Computed values

OH⁻-induced rupture of the Si–Si bond in the model SiGe cluster SiH(GeH3)2-SiH3 in water, 3 further explicit waters, etchant at 1 mol/L, associative path | LC-ωPBE-D3(BJ)/SMD//B3LYP-D4 (remark: this method missed its lab check; in ωB97M-V/SMD it lies below a neighboring minimum, so is no barrier from that side) | G(TS3, H transfer) − G(isolated reactants) at 25 °C: 60.8 kJ/mol
cleavage of hydrogen from surface-bound CH2CCHCCH2, with CH2CCHCCH and H both staying adsorbed, on RuAl(100) terminated by aluminum | r2SCAN+rVV10//rev-vdW-DF2 (remark: the same calculation in rev-vdW-DF2 missed its lab check) | forward barrier E_a,fwd, referenced to the adsorbed reactant: 0.82 eV
amorphous Si3N4 with areal densities of 4.3 × 10¹⁴ NH2/cm² and 4.3 × 10¹⁴ NH/cm², Si atom (in C3H9Si; bonded to 3 C, and to N of the surface) of the adsorbed product of the step N-H* + SiMe3(NMe2) → N-SiMe3* + HNMe2, coverage 0.86 per nm² | PBEsol ΔSCF on r2SCAN+rVV10 geometries (remark: not checked against measurements; one small patch, and a learned potential made the glass; the surface is metastable, as it has a lower form; the product may have lower forms) | Si 2p3/2 binding energy shift with respect to Si bound to one N and 3 C in gaseous (dimethylamino)trimethylsilane: -1.40 eV
CaAg2Ge2 [I4/mmm], r2SCAN structure | r2SCAN with spin–orbit coupling + Boltzmann transport with a constant relaxation time (remark: the same calculation in r2SCAN missed its lab check on Hall coefficients for a constant mean free path; the mean Hall coefficient's sign depends on the scattering that is assumed) | low-field Hall coefficient R_0 for H ∥ a at T = 295 K: -1.29 ×10⁻¹⁰ m³/C | ordinary weak-field Hall coefficient at 295 K with the field along the c axis (negative for electron-like carriers): -0.502 ×10⁻¹⁰ m³/C | orientation-averaged normal Hall coefficient at 295 K (low field, negative for n-type conduction): -1.02 ×10⁻¹⁰ m³/C
GaN (gallium nitride) [P63mc], growth-type intrinsic stacking fault (I1) on (0001) | PBEsol on r2SCAN geometries | −eΔφ across the fault, going toward the cation face (φ = electrostatic potential): -0.087 eV
the gas-phase reaction Hf(CH3O)(MeCp)2(CH3) + HOSiH2OSiH2OH → Hf(OSiH2OSiH2OH)(CH3O)(MeCp)(CH3) + MeCpH, second reactant: a molecular model of a pair of neighbouring silanols; surface modeled: silica; MeCpH: 1-methylcyclopentadiene | PBE0-D3(BJ)//ωB97X-D3(BJ) (remark: not checked against measurements; a proton relay through the neighboring OH wasn't searched, and can be far lower) | Δ‡H at 298 K (singlet PES, referenced to separated reactants): 18.0 kJ/mol
SiClI3* dissociation to SiI3* and Cl* on C54-phase TiSi2(131) with mixed Si/Ti termination (indexed with a < b < c) | optB88-vdW//rev-vdW-DF2 (remark: the same calculation in rev-vdW-DF2 missed its lab check; it probably has a faster way to split; only an estimate, as no saddle converged; a reactant or product has no intact minimum) | transition-state level on the energy profile, with the gas-phase reactant as zero: -2.60 eV
monoclinic HfO2 [P21/c], interstitial Cu, charge +3, atom: Hf with 7 O at 2.03 to 2.21 Å and 1 Cu at 2.58 Å, 2.6 Å from the defect | r2SCAN meta-GGA | QTAIM atomic charge of Hf in the ground state: 2.61 e | change in Hf Bader charge relative to the perfect crystal: -0.05 e
Si(100)-(2×1):Cl with Cl–Si–Si–Cl dimers, surface Si atom (bonded to Cl and 2 Si, and to O of the adsorbate; 1.9 Å below the adsorbate-free surface's top heavy atom; one of 2 alike) beside reacted N2O (split into N2 (with no bond to the surface) and O (on Si)), coverage 0.85 per nm² | HSE06 ΔSCF on r2SCAN+rVV10 geometries (remark: other products may be lower) | Si 2p3/2 core-level binding energy (CLBE, from the surface's pre-adsorption vacuum level, aligned to one measured peak): 106.75 eV | ΔBE(Si 2p3/2) vs. the substrate peak: 1.68 eV
YPdSi [Pmmn], r2SCAN structure, axes a < c < b | HSE06 + Boltzmann transport with a constant mean free path (remark: the same calculation in r2SCAN missed its lab check; a component's sign depends on the scattering that is assumed; so anisotropic that a polycrystal's value can lie far from the mean) | low-field Hall coefficient R_0 for H ∥ a at T = 295 K: -0.135 ×10⁻¹⁰ m³/C | weak-field ordinary Hall coefficient at 295 K with the magnetic field along the b axis: 8.83 ×10⁻¹⁰ m³/C | ordinary weak-field Hall coefficient at 295 K with the field along the c axis (negative for electron-like carriers): 4.00 ×10⁻¹⁰ m³/C | orientation-averaged normal Hall coefficient at 295 K (low field, negative for n-type conduction): 4.23 ×10⁻¹⁰ m³/C
amorphous silicon oxyfluoride (SiOF) whose F atomic fraction is 7% (represented by Si36F8O68), reaction Si-O + H2O → Si-OH + H-O of one molecule with one Si-O bond, at one 1.63 Å bond picked for a low transition state and for a low product, with the attacked Si bonded to 4 O, and the leaving O to 2 Si at an angle of 123° to the bond | r2SCAN+rVV10 (remark: barely checked against measurements; the glass is a bond-switching model; probably about 0.2 eV too low, to judge by coupled cluster on molecules) | energy of the transition state with respect to the separated reactants (free molecule and glass): 0.47 eV | ΔE‡ relative to the molecule's lowest minimum beside the bond: 0.89 eV
Ag on Pd's site beside a vacancy of Se in free-standing monolayer PdSe2 (pentagonal) | r2SCAN+rVV10 with spin–orbit coupling (remark: such values missed their lab check) | (+1/0) thermodynamic transition level above the valence band edge: -0.13 eV | (+1/0) thermodynamic transition level below the conduction band edge: 1.74 eV | vacuum-aligned ε(+1/0): -5.74 eV | (0/-1) thermodynamic transition level above the valence band edge: 0.99 eV | (0/-1) thermodynamic transition level below the conduction band edge: 0.62 eV | vacuum-aligned ε(0/-1): -4.62 eV